DFT results

formula & symmetry & system & functional & remark & result & lab value \\
\hline
MoReS2Se2 & Pm & - & LDA & doubtful: it includes the strain energy of another functional's geometry & formation energy per atom -0.6 eV per atom & - \\
Al2 As3 B1 & - & film with its surfaces parallel to the (010) planes, slab thickness of about 11 Å, indexed in the ordered cell, As atoms nearest the surface replaced with P & PBEsol+D3 & - & valence band maximum below the vacuum level 4.7 eV & - \\
Mg3Zn8Ga & Cm & neutral Zn vacancy (site 5 of 6), 36-atom cell & r2SCAN & - & density of states N(E) averaged over approximately E$_F$ ± 0.4 eV 0.269 states/eV per atom & - \\
Hf1 P1 Rh1 & P31m & neutral antisite rhodium on the hafnium sublattice, 27-atom host supercell & r2SCAN & - & mean outward displacement of first-shell atoms from the defect site -0.025 Å; greatest distance moved by any host atom 0.129 Å & - \\
Pb1 Te2 Zn1 & - & neutral zinc vacancy defect in a sheet, 36-atom host supercell & r2SCAN & - & computed largest gap near E$_F$ 1.573 eV; computed E$_{LUMO}$ − E$_{HOMO}$ 0.000 eV & - \\
Ba2 Bi2 Ge1 & C2/m & (010) slab, thickness t = 6.9 Å & r2SCAN & - & CBM depth below vacuum 2.8 eV & - \\
Ge1 Ni3 Pt1 Si3 & R3 & substitutional cobalt impurity at the platinum site, 1/4 substitution & MACE-MPA-0 (machine-learned potential) & - & ΔE$_{sub}$ -0.3 eV & - \\
Al2 Mg2 S3 Te2 & P$\bar{3}$m1 & 2D form, number of layers: 2 & sX-LDA & - & computed band gap 2.7 eV & - \\
Co4 Ge1 Mn4 Sn3 Ti4 & P$\bar{4}$3m & - & SOGGA & - & formation energy per atom -0.4 eV per atom & - \\
gallium monoxide (GaO) & Immm & (010) slab, thickness t = 9.9 Å & PBEsol+D3 & - & CBM depth below vacuum 3.4 eV & - \\
ordered Sn$_{0.25}$Ge$_{0.75}$ & Imm2 & - & r2SCAN & - & average volume per atom 26 Å³ per atom & - \\
La2PtPd & R-3m & - & r2SCAN & - & unit-cell parameter a 4.254 Å; c 20.85 Å; ρ$_{calc}$ 8.834 g cm⁻³; ⟨d$_{NN}$⟩ 2.997 Å; closest atom–atom distance 2.986 Å & - \\
Ag1 Pt5 & P4/mmm & - & PBEsol & - & formation energy per atom 0.0 eV per atom & - \\
nickel monoboride (NiB) & Pnma & - & r2SCAN & - & computed band gap 0.0 eV & NiB (Cmcm): band gap = 0 eV (metallic, no gap) \\
Fe2P2O7 & P21/c & neutral O interstitial, 44-atom cell, from the pure elements & r2SCAN & - & formation energy -0.3 eV & - \\
Cu4 Ni1 & I4/mmm & neutral nickel vacancy defect, 25-atom host supercell & r2SCAN & - & mean outward displacement of first-shell atoms from the defect site -0.019 Å; greatest distance moved by any host atom 0.040 Å & - \\